DFT results

According to DFT-PBEsol, Y$_2$MnFeO$_6$ in P-6m2 (remark: not the ground state) has a calculated bandgap of 0.00 eV.